Simulation summary

Calculations on the ligand transfer F* + HCOOH → HCOO* + HF, which hands HCOO to a top Hf atom (originally bonded to 6 F) on non-crystalline HfF4 (lateral cell area of 1.39 nm²) with transition-state theory on RPBE//r2SCAN+rVV10 (remark: r2SCAN+rVV10 missed its lab check on barriers; a lower path may exist; one site of one small amorphous model) yield a log10 of the reaction rate per free site (s⁻¹) from the gas at 1 Torr and 350 °C of -9.2, a log10 of the first-order rate constant in s⁻¹ for reaction of the adsorbed reactant at 150 °C of -7.9, a log10 of the first-order rate constant in s⁻¹ for reaction of the adsorbed reactant at 250 °C of -3.9 and a log10 of the first-order rate constant in s⁻¹ for reaction of the adsorbed reactant at 350 °C of -1.2. Calculations on the S_O–W_Hf center in monoclinic hafnium oxide [P2_1/c] (charge -1, spin 3/2, on the O site with 3 Hf at a mean 2.08 Å, about C1 symmetry, nucleus: S with 1 W at 2.29 Å and 2 Hf at 2.40 to 2.49 Å, part of the defect, 2.29 Å from the atom with the most spin) with HSE06 hybrid DFT (remark: the isotropic part lacks core polarization) yield a smallest-magnitude principal value of the ³³S hyperfine tensor of -2.28 MHz, an intermediate-magnitude principal value of the ³³S hyperfine tensor of -3.36 MHz and a largest-magnitude principal value of the ³³S hyperfine tensor of -5.86 MHz. Calculations on C on Al's site next to Zn on Al's site in α-Al2O3 [R-3c] (charge +3, spin 3/2, about C3 symmetry, nucleus: Zn with 3 O at 1.88 Å, part of the defect, 5.19 Å from the atom with the most spin) with DD-PBE0 on HSE06 geometries (remark: a state with opposed spins is lower; the ground state is unsure; the isotropic part lacks core polarization) yield a ⁶⁷Zn isotropic hyperfine interaction A_iso of 0.02 MHz and a b(⁶⁷Zn) (hyperfine convention A∥ = a + 2b) of 0.03 MHz. Calculations on the etch step (*O)3Si(OCH3) + HF(g) + H2O(g) → (*O)3SiF + CH3OH(g) + H2O(g) (HF replacing OCH3, with H2O as the proton's relay) on OCH3-terminated α-cristobalite SiO2(101) at 4.9 OCH3 nm⁻² (periodic slab with a lateral area of 1.63 nm²) with HSE06-D3(BJ)//r2SCAN+rVV10 (remark: not checked against measurements) yield a simultaneous adsorption energy of both reactant molecules (below zero when bound) of -1.10 eV, a reaction energy ΔEr (free reactants → free products) of -0.13 eV, a net energy change from separated reactants to separated products at the best site located of -0.25 eV, a relative energy of the adsorbed product state (separated reactants = 0) of -0.24 eV and an energy required to desorb both gaseous products of 0.11 eV. With RPBE//r2SCAN+rVV10, we obtain for the etch step (*Si)(*SiH)2Si• + NF3(g) → (*Si)(*SiH)2SiF + NF2(g) (the dangling bond taking F from NF3) on H-covered Si(110) with one adatom bound to each topmost Si (periodic slab with a lateral area of 1.25 nm²) (remark: not checked against measurements) an E_ads of the reactant (negative if bound) of 0.07 eV, a reaction energy ΔEr (free reactants → free products) of -2.98 eV, a relative energy of the adsorbed product state (separated reactants = 0) of -2.93 eV and a desorption energy E_des of the volatile product of -0.05 eV. Calculations on an adlayer of cod on Al/Cu-terminated η2-CuAl(001) (axes b < c < a) (1.23 nm² cell, cod: 1,5-cyclooctadiene) with r2SCAN+rVV10//rev-vdW-DF2 (remark: not checked against measurements; a forced packing, past saturation) yield a mean adsorption energy (per adsorbate, negative for favorable adsorption) at a surface density of 4.1 nm⁻² of -0.34 eV. Calculations on a Zn atom (neighbours O at 1.98, 2.02, 2.04 and 2.25 Å; H at 1.85 Å; nearest metal In at 3.09 Å; 1.85 Å from the defect) at an O vacancy holding one H (charge -1; as H on metal; the missing O was bonded to 2 In and 1 Zn; nearest metals In at 1.7 Å, Zn at 1.8 Å, In at 2.6 Å, Zn at 2.8 Å and In at 3.0 Å) in a-In-Zn-O (cation ratio In:Zn = 1:5) with r2SCAN ΔSCF (remark: not checked against measurements; a learned potential made the glass; it may ionize in a larger cell; metals trap two of the electrons, and in HSE06 such forms are almost never as stable as charge +1; without the cell's charged background, about 0.2 eV higher per unit of positive charge) yield a Zn 2p XPS binding energy shift vs. the mean over Zn atoms in the defect-free film of -0.29 eV. With PBE0-D3(BJ)/SMD//B3LYP-D4 with 12 explicit outer waters, we obtain for the aqueous equilibrium [Ba(C4H5O6)(H2O)8]⁺ ⇌ [Ba(C4H4O6)(H2O)6] + 2 H2O + H⁺ (ligand, in any protonation state: L-tartrate) (remark: the same calculation in ωB97M-V/SMD missed its lab check; the method's mean absolute error on like measurements is 2.2 log units) an acid dissociation constant (pKa) at 25 °C of -1.5. With r2SCAN with semicore states, we obtain for an O atom (bonded to 2 Ga and 1 Zn at 1.82 to 2.00 Å) in amorphous Ga-Zn oxide (Ga:Zn = 5:1) (defect-free, quenched sample 6) (remark: such values missed their lab check; a learned potential made the glass) a ¹⁷O NMR quadrupolar coupling parameter C_Q of 5.78 MHz. Calculations on the sublimation Zr2(hmds)2(NMe2)4Cl2(s) → Zr2(hmds)2(NMe2)4Cl2(g) (molecular crystal, space group C2/c, 2 formula units per primitive cell) with rev-vdW-DF2 (remark: this method missed its lab check on differences between like compounds; this functional's sublimation energies depend on the pseudopotentials) yield a vibrationless sublimation energy Δ_subE at 0 K of 171.7 kJ/mol, a ΔH_subl at 298 K (est., static energy less 2RT) of 166.8 kJ/mol, an energy cost of breaking up the lattice into free molecules without geometry relaxation of 181.6 kJ/mol and a negative of the intramolecular strain energy in the crystal of -9.9 kJ/mol. With PW6B95-D3(BJ)//ωB97X-D3(BJ), we obtain for the reactant complex of the gas-phase protolysis Hf(N(CH3)2)4 + H2O2 → Hf(N(CH3)2)3(OOH) + HN(CH3)2 (singlet) (remark: not checked against measurements) a relative enthalpy at 298 K (vs. separated reactants) of -45.2 kJ/mol. Calculations on Be migration by the vacancy mechanism in TaC [Fm-3m] (on Ta's site, paired with a vacancy of Ta) with PBEsol on r2SCAN geometries (remark: not checked against measurements; the lowest pair isn't fully relaxed; activation energies built on it missed their lab check) yield an Em (3D) of 4.32 eV and a highest saddle-point energy for solute jumps, relative to the most stable solute–vacancy pair of 4.32 eV.